Crystal; Space group; Method; Remark; Ti-site bond length averaged over the 6 nearest neighbours [Å]
ordered TiS₀.₅Se₁.₅; Pm; r2SCAN+D3(BJ); -; 2.513
TiPt₃S₃Se₅; Pm; r2SCAN+D3(BJ); -; 2.521
Ag2TiInO4; C2/m; GGA-PBEsol; not the ground state; 2.053
HfTiS3Se; Cm; r2SCAN+D3(BJ); -; 2.502
TiPt₂S₂Se₄; Cm; r2SCAN+D3(BJ); -; 2.504
W2TiC3; Cm; r²SCAN; -; 2.220
SnTi₂S₂Se₄; C2; r2SCAN+D3(BJ); -; 2.528